First-principles data

adsorbed NO on W(110) / detailed balance with unit sticking on optB88-vdW//rev-vdW-DF2 (remark: the same calculation in rev-vdW-DF2 missed its lab check on binding energies; some starts fell apart, so it may be short-lived) / log10 k$_{des}$ (s⁻¹) at 200 °C -22.3 / log10 k$_{des}$ (s⁻¹) at 300 °C -15.4 / log10 k$_{des}$ (s⁻¹) at 400 °C -10.7
AlF3 adsorbed on Rh(211) / detailed balance with unit sticking on optB88-vdW//rev-vdW-DF2 (remark: the same calculation in rev-vdW-DF2 missed its lab check on binding energies) / log10 k$_{des}$ (s⁻¹) at 200 °C -1.9 / log10 k$_{des}$ (s⁻¹) at 300 °C 1.1 / log10 k$_{des}$ (s⁻¹) at 400 °C 3.3
CH$_{3}$C(NH)NH$_{2}$ adsorbed on the Al/Co-terminated CoAl(110) surface / detailed balance with unit sticking on rev-vdW-DF2 (remark: this method missed its lab check on binding energies) / log10 k$_{des}$ (s⁻¹) at 200 °C 0.9 / log10 k$_{des}$ (s⁻¹) at 300 °C 4.1 / log10 k$_{des}$ (s⁻¹) at 400 °C 6.3
MoCl4 adsorbed on Si-terminated hexagonal MoSi2(10-11) / detailed balance with unit sticking on r²SCAN+rVV10//rev-vdW-DF2 (remark: the same calculation in rev-vdW-DF2 missed its lab check on binding energies; the surface itself rearranges; some starts fell apart, so it may be short-lived) / log10 k$_{des}$ (s⁻¹) at 200 °C -7.2 / log10 k$_{des}$ (s⁻¹) at 300 °C -2.8 / log10 k$_{des}$ (s⁻¹) at 400 °C 0.2
cyclo[CH2CH2CH2CH2CH2] adsorbed on Al-terminated θ-CuAl2(001) / detailed balance with unit sticking on r²SCAN+rVV10//rev-vdW-DF2 (remark: the same calculation in rev-vdW-DF2 missed its lab check on binding energies) / log10 k$_{des}$ (s⁻¹) at 200 °C 11.8 / log10 k$_{des}$ (s⁻¹) at 300 °C 12.4 / log10 k$_{des}$ (s⁻¹) at 400 °C 12.7
Ti(CH$_{3}$)Cl$_{3}$ adsorbed on C54-TiSi$_{2}$(111) with Si termination / detailed balance with unit sticking on optB88-vdW//rev-vdW-DF2 (remark: the same calculation in rev-vdW-DF2 missed its lab check on binding energies; some starts fell apart, so it may be short-lived) / log10 k$_{des}$ (s⁻¹) at 200 °C 6.7 / log10 k$_{des}$ (s⁻¹) at 300 °C 8.6 / log10 k$_{des}$ (s⁻¹) at 400 °C 9.9
IrCp(CO)2 adsorbed on Ir(211) / detailed balance with unit sticking on optB88-vdW//rev-vdW-DF2 (remark: the same calculation in rev-vdW-DF2 missed its lab check on binding energies; a pose with a barely broken bond is lower; some starts fell apart, so it may be short-lived) / log10 k$_{des}$ (s⁻¹) at 200 °C -31.1 / log10 k$_{des}$ (s⁻¹) at 300 °C -22.4 / log10 k$_{des}$ (s⁻¹) at 400 °C -16.3
AlHI$_{2}$ on Al-terminated RuAl(100) / detailed balance with unit sticking on r²SCAN+rVV10//rev-vdW-DF2 (remark: the same calculation in rev-vdW-DF2 missed its lab check on binding energies) / log10 k$_{des}$ (s⁻¹) at 200 °C -13.3 / log10 k$_{des}$ (s⁻¹) at 300 °C -7.9 / log10 k$_{des}$ (s⁻¹) at 400 °C -4.1
H$_{2}$O adsorbed on the Co/Si-terminated CoSi$_{2}$(110) surface / detailed balance with unit sticking on optB88-vdW//rev-vdW-DF2 (remark: the same calculation in rev-vdW-DF2 missed its lab check on binding energies) / log10 k$_{des}$ (s⁻¹) at 200 °C 9.9 / log10 k$_{des}$ (s⁻¹) at 300 °C 10.6 / log10 k$_{des}$ (s⁻¹) at 400 °C 11.1
(CH3)2NNH2 adsorbed on the Mo(110) surface / detailed balance with unit sticking on optB88-vdW//rev-vdW-DF2 (remark: the same calculation in rev-vdW-DF2 missed its lab check on binding energies) / log10 k$_{des}$ (s⁻¹) at 200 °C -0.4 / log10 k$_{des}$ (s⁻¹) at 300 °C 2.7 / log10 k$_{des}$ (s⁻¹) at 400 °C 4.9
Al(CH$_{3}$)I$_{2}$ on Al-terminated Al$_{3}$Ti(110) / detailed balance with unit sticking on RPBE//rev-vdW-DF2 (remark: the same calculation in rev-vdW-DF2 missed its lab check on binding energies; some starts fell apart, so it may be short-lived) / log10 k$_{des}$ (s⁻¹) at 200 °C 7.1 / log10 k$_{des}$ (s⁻¹) at 300 °C 8.8 / log10 k$_{des}$ (s⁻¹) at 400 °C 10.0
adsorbed PtO$_{2}$ on Pt(111) / detailed balance with unit sticking on RPBE//rev-vdW-DF2 (remark: the same calculation in rev-vdW-DF2 missed its lab check on binding energies) / log10 k$_{des}$ (s⁻¹) at 200 °C -1.0 / log10 k$_{des}$ (s⁻¹) at 300 °C 2.1 / log10 k$_{des}$ (s⁻¹) at 400 °C 4.3
SiHF3 adsorbed on Ni/Si-terminated NiSi(111) / detailed balance with unit sticking on optB88-vdW//rev-vdW-DF2 (remark: the same calculation in rev-vdW-DF2 missed its lab check on binding energies) / log10 k$_{des}$ (s⁻¹) at 200 °C 12.3 / log10 k$_{des}$ (s⁻¹) at 300 °C 12.7 / log10 k$_{des}$ (s⁻¹) at 400 °C 12.9
adsorbed N$_{2}$ on Ru(10-11) / detailed balance with unit sticking on rev-vdW-DF2 (remark: this method missed its lab check on binding energies) / log10 k$_{des}$ (s⁻¹) at 200 °C 6.9 / log10 k$_{des}$ (s⁻¹) at 300 °C 8.6 / log10 k$_{des}$ (s⁻¹) at 400 °C 9.7
H2 adsorbed on Hf/N-terminated HfN(100) / detailed balance with unit sticking on rev-vdW-DF2 (remark: this method missed its lab check on binding energies; the program warned about an electronic state) / log10 k$_{des}$ (s⁻¹) at 200 °C 12.4 / log10 k$_{des}$ (s⁻¹) at 300 °C 12.5 / log10 k$_{des}$ (s⁻¹) at 400 °C 12.6
MoO$_{2}$ adsorbed on the Mo/N-terminated (001) surface of β-Mo$_{2}$N / detailed balance with unit sticking on optB88-vdW//rev-vdW-DF2 (remark: the same calculation in rev-vdW-DF2 missed its lab check on binding energies) / log10 k$_{des}$ (s⁻¹) at 200 °C -47.1 / log10 k$_{des}$ (s⁻¹) at 300 °C -35.7 / log10 k$_{des}$ (s⁻¹) at 400 °C -27.7
SiCl$_{3}$N(CH$_{3}$)$_{2}$ adsorbate on Si-terminated RhSi(011) with the MnP structure (lattice axes b < a < c) / detailed balance with unit sticking on optB88-vdW//rev-vdW-DF2 (remark: the same calculation in rev-vdW-DF2 missed its lab check on binding energies) / log10 k$_{des}$ (s⁻¹) at 200 °C 7.5 / log10 k$_{des}$ (s⁻¹) at 300 °C 9.4 / log10 k$_{des}$ (s⁻¹) at 400 °C 10.7
CH$_{3}$ adsorbed on the Al/Sc-terminated Al$_{3}$Sc(111) surface / detailed balance with unit sticking on RPBE//rev-vdW-DF2 (remark: the same calculation in rev-vdW-DF2 missed its lab check on binding energies) / log10 k$_{des}$ (s⁻¹) at 200 °C -0.2 / log10 k$_{des}$ (s⁻¹) at 300 °C 2.7 / log10 k$_{des}$ (s⁻¹) at 400 °C 4.6